{"compound": "L12 FePd3", "space_group": "Pm-3m", "method": "r²SCAN", "lowest optical phonon frequency at Γ (imaginary shown as negative) [cm⁻¹]": 130.8}
{"compound": "chalcopyrite MgSiAs2", "system": "(110) plane strained biaxially by -2%", "method": "PBEsol", "lowest optical phonon frequency at Γ (imaginary shown as negative) [cm⁻¹]": 65.65, "lattice thermal conductivity (κxx + κyy + κzz)/3 at 300 K [W m-1 K-1]": 8.985, "lattice thermal conductivity perpendicular to the c axis at 300 K [W m-1 K-1]": 9.345, "κph ∥ c at 300 K [W m-1 K-1]": 8.264, "mean phonon thermal conductivity κph at 300 K, excluding phonon-isotope scattering [W m-1 K-1]": 9.073}
{"compound": "orthorhombic ordered Sr0.5Ca0.5AgAuSi2", "space_group": "C222", "method": "r²SCAN", "lowest optical phonon frequency at Γ (imaginary shown as negative) [cm⁻¹]": 59.72}
{"compound": "monoclinic Cd2HgSe3", "space_group": "Cc", "system": "(001) biaxial strain, ε∥ = +1.5%, ε⊥ = 0", "method": "Stillinger-Weber (force field)", "lowest optical phonon frequency at Γ (imaginary shown as negative) [cm⁻¹]": 59.72}
{"compound": "tetragonal CaMg2Cd3", "space_group": "P4/mmm", "method": "MACE-MPA-0 (machine-learned potential)", "lowest optical phonon frequency at Γ (imaginary shown as negative) [cm⁻¹]": 58.81}
{"compound": "HgCd3Se3Te", "space_group": "P3m1", "system": "on the lattice of HgZn3Se3Te", "method": "PBEsol", "lowest optical phonon frequency at Γ (imaginary shown as negative) [cm⁻¹]": -27.88}
{"compound": "rhombohedral ordered RhBiSe0.75S0.25", "space_group": "R3", "system": "-0.8% axial strain in the [11-20] direction", "method": "r²SCAN", "lowest optical phonon frequency at Γ (imaginary shown as negative) [cm⁻¹]": 79.42}
{"compound": "monoclinic Ca2ZnO3", "space_group": "P21/m", "method": "HSE06", "lowest optical phonon frequency at Γ (imaginary shown as negative) [cm⁻¹]": 34.99}
{"compound": "tetragonal NiPtCu8", "space_group": "P4/m", "system": "(001) plane strained biaxially by -0.8%", "method": "EAM (force field)", "lowest optical phonon frequency at Γ (imaginary shown as negative) [cm⁻¹]": 114.7}
{"compound": "cubic Y6InBiO2", "space_group": "Fm-3m", "system": "ε = +1% along [110], all other strain components zero", "method": "HSE06", "lowest optical phonon frequency at Γ (imaginary shown as negative) [cm⁻¹]": 63.15}
{"compound": "tetragonal MgCuZnCdSe4", "space_group": "I-4", "method": "r²SCAN", "lowest optical phonon frequency at Γ (imaginary shown as negative) [cm⁻¹]": 61.23}
{"compound": "Ti2Zn2InGa", "space_group": "P-6m2", "method": "PBEsol", "lowest optical phonon frequency at Γ (imaginary shown as negative) [cm⁻¹]": 16.40}
{"compound": "chalcopyrite AgGaSe2", "system": "+1.6% axial strain in the [110] direction", "method": "HSE06", "lowest optical phonon frequency at Γ (imaginary shown as negative) [cm⁻¹]": 30.55}
{"compound": "tetragonal Hf4PdAl", "space_group": "I422", "method": "r²SCAN", "lowest optical phonon frequency at Γ (imaginary shown as negative) [cm⁻¹]": 65.23}
{"compound": "orthorhombic CaSiO3", "space_group": "P212121", "measured": "CaSiO3 (phase not stated): refractive index 1.63 (powder)", "method": "r²SCAN", "lowest optical phonon frequency at Γ (imaginary shown as negative) [cm⁻¹]": 67.69, "one-third of the trace of the high-frequency dielectric tensor": 2.700, "polarization-averaged long-wavelength refractive index": 1.643}
{"compound": "tetragonal Ba2ZrGeO6", "space_group": "P4/mmm", "method": "rigid-ion Morse (force field)", "lowest optical phonon frequency at Γ (imaginary shown as negative) [cm⁻¹]": -150.3}
{"compound": "Os4Al3Si", "space_group": "P4/mmm", "system": "on the lattice of Fe4Al3Si", "method": "r²SCAN", "remark": "doubtful: it relaxed to a cell whose proportions differ from the given one's by over 8%", "lowest optical phonon frequency at Γ (imaginary shown as negative) [cm⁻¹]": 96.84}
{"compound": "Ca3Al4Sn2", "space_group": "P-62m", "method": "MACE-MPA-0 (machine-learned potential)", "lowest optical phonon frequency at Γ (imaginary shown as negative) [cm⁻¹]": 88.68}
{"compound": "trigonal MgZn2S3", "space_group": "P3m1", "system": "P = 1 GPa", "method": "PBEsol", "lowest optical phonon frequency at Γ (imaginary shown as negative) [cm⁻¹]": 56.70, "lattice thermal conductivity (κxx + κyy + κzz)/3 at 300 K [W m-1 K-1]": 17.19, "lattice thermal conductivity perpendicular to the c axis at 300 K [W m-1 K-1]": 19.02, "κph ∥ c at 300 K [W m-1 K-1]": 13.54, "mean phonon thermal conductivity κph at 300 K, excluding phonon-isotope scattering [W m-1 K-1]": 18.00}
{"compound": "tetragonal Y2BiO2", "space_group": "I4/mmm", "method": "PBEsol", "lowest optical phonon frequency at Γ (imaginary shown as negative) [cm⁻¹]": 61.98}
{"compound": "VTiSiC3", "space_group": "P3m1", "method": "PBEsol", "lowest optical phonon frequency at Γ (imaginary shown as negative) [cm⁻¹]": 96.93}
{"compound": "Ba4Ge2SeS7", "space_group": "P1", "method": "r²SCAN", "lowest optical phonon frequency at Γ (imaginary shown as negative) [cm⁻¹]": 39.90, "one-third of the trace of the high-frequency dielectric tensor": 4.686, "polarization-averaged long-wavelength refractive index": 2.165}
{"compound": "trigonal BaMg2S3", "space_group": "P-3m1", "method": "PET-MAD-S 1.6 (machine-learned potential)", "lowest optical phonon frequency at Γ (imaginary shown as negative) [cm⁻¹]": 90.77, "lattice thermal conductivity (κxx + κyy + κzz)/3 at 300 K [W m-1 K-1]": 2.135, "lattice thermal conductivity perpendicular to the c axis at 300 K [W m-1 K-1]": 2.355, "κph ∥ c at 300 K [W m-1 K-1]": 1.696, "mean phonon thermal conductivity κph at 300 K, excluding phonon-isotope scattering [W m-1 K-1]": 2.151}
{"compound": "Ti6N", "space_group": "P-31m", "system": "+1.5% biaxial strain in the (0001) plane", "method": "PET-OMat-S (machine-learned potential)", "lowest optical phonon frequency at Γ (imaginary shown as negative) [cm⁻¹]": 164.8}